## 4H-SiC (P63mc), interstitial O next to interstitial O, 4H polytype, charge -2, Cs symmetry, local vibrational mode: the only one found about its light atoms, an asymmetric C-O-Si stretch
r2SCAN meta-GGA results
mode KE fraction carried by the defect O closest to C: 0.65
squared amplitude of the normalized mass-weighted eigenvector on a C atom 1.44 Å from the defect O: 0.24
squared amplitude of the normalized mass-weighted eigenvector on a Si atom 1.63 Å from the defect O: 0.06
angle of the vibration direction to the c-axis for the defect's oxygen atom nearest to carbon: 74 °

## beta-Ga2O3 (C2/m), nitrogen-for-oxygen substitution complexed with a nitrogen-for-oxygen substitution, charge -1, spin 1/2, on the O site with 3 Ga at a mean 1.87 Å and the O site with 3 Ga at a mean 1.87 Å, about C2h symmetry, nucleus: Ga with 1 N at 1.90 Å and 5 O at 1.97 to 2.15 Å, 1.9 Å from the atom with the most spin, mean of 2 alike
HSE06 hybrid DFT results
remark: this charge is never the stable one
⁶⁹Ga nuclear quadrupole coupling eQV_zz/h: -35.5 MHz
nuclear quadrupole coupling asymmetry η: 0.48
N↑ − N↓ in the atom's Voronoi cell: -0.001 electrons
integrated s spin density inside the atomic PAW sphere: -0.004 electrons
atomic p spin population ρ_p (PAW sphere): -0.003 electrons
atomic d spin population ρ_d (PAW sphere): 0.003 electrons

## trimethylsiloxy-functionalized α-cristobalite SiO2(101) (2.4 OSiMe3 and 2.4 OH per nm²) with adsorbed SiH4, adsorbed as the whole molecule, 0.61 per square nanometre
RPA+rSE@PBEsol//r2SCAN+rVV10 results
remark: not checked against measurements; one of several forms of this termination
E_slab+ads − E_slab − E_ads,free: -0.27 eV

## reaction ScCl2⁺(g) → ScCl⁺(g) + Cl(g)
ωB97M-V//ωB97X-D3(BJ) results
remark: not checked against measurements
reaction energy for dissociation at 0 K: 4.27 eV

## the gas-phase dissociative electron attachment e⁻ + ReO2Cl2 → ReO2Cl + Cl⁻
CCSD(T)//ωB97X-D3(BJ) results
remark: not checked against measurements; some of this molecule's thresholds have a large triples correction
thermochemical threshold E_th(0 K): -0.44 eV

## Si(110) with a full monolayer of H in on-top sites, band of the Si-H stretch of SiH bonded to three Si (3 modes per cell) at the reacting site before the step Si-H* + SiMe3(NMe2) → Si-SiMe3* + HNMe2, lateral cell size 1.3 nm²
DFT (PBEsol) results
remark: not checked against measurements; rough, from few k-points
absolute IR intensity A per cell (E ∥ surface, both directions summed): 190 km/mol

## gas-phase reaction Sn(NMe2) → Sn + NMe2
a collision-limit estimate on ωB97M-V//PBE0-D3(BJ) results
remark: not checked against measurements; spin-orbit coupling is treated only roughly
log10 of the upper limit to the high-pressure-limit rate constant (s⁻¹) at 200 °C: -8.9
log10 of the upper limit to the high-pressure-limit rate constant (s⁻¹) at 300 °C: -4.6
log10 of the upper limit to the high-pressure-limit rate constant (s⁻¹) at 400 °C: -1.5

## GaN (P63mc), Cr substituting for Ga at an a-type threading edge dislocation (TED), Burgers vector 1/3⟨11-20⟩, line along [0001], glide plane (1-100), core structure: 5/7 ring, one defect per 10.4 Å of line
r2SCAN meta-GGA results
d_min(Cr–X) in bulk, X = any neighboring atom, charge state +1: 1.88 Å
Löwdin atomic charge on Cr in the bulk (q = +1): 1.35 e
Hirshfeld moment on the Cr atom in the bulk crystal (q = +1): 1.85 μB

## pristine Co(0001), surface Co atom (bonded to 9 Co, and to O of the adsorbate; level with the adsorbate-free surface's top heavy atom; one of 3 alike) beside the adsorbed product of the step MoOCl4 → MoOCl3* + Cl*, areal coverage of 1.19 per square nanometer
PBEsol ΔSCF on r2SCAN+rVV10 geometries results
remark: its lab check passed, but had no case like this; its calibration, in a metal, may not carry over; the product may have lower forms; about the mean of a spin-split line
binding energy of the Co 2p3/2 photoemission line (zero at the Fermi level, calibrated using one measured line): 778.24 eV

## gas-phase oxidative addition CuCp + NH3 → CuH(NH2)Cp
CCSD(T)//ωB97X-D3(BJ) results
remark: the same calculation in ωB97M-V missed its lab check on transition metals' reaction enthalpies; a large T1 diagnostic; a species has a lower, rearranged form; a species is a high-lying triplet, not what would really form
ΔH_r(T = 298 K): 185.6 kJ mol⁻¹

## reactant complex of the gas-phase reaction MoH2Cp2 + SiF(OSiH3)3 → MoHCp2F + SiH(OSiH3)3, singlet; second reactant: a molecular model of a fluoride; surface modeled: silica
ωB97X-D3(BJ) results
ΔS(298 K, 1 bar) relative to separated reactants: -175.9 J/(mol K)
sum of Hirshfeld atomic charges Σq over the fragment from reactant 1: 0.07 e

## Zr-doped SnO2 (P42/mnm, 6.25% of Sn sites substituted, 1.7×10²¹ cm⁻³), neutral dopants in a periodic supercell, undoped r2SCAN lattice parameters, without SOC
LAK on r2SCAN geometries results
remark: not checked against measurements
electron–dopant scattering potential (rms matrix element × cell volume) for states 0.82 Å⁻¹ apart and 1.90 eV from the band edge: 47 eV Å³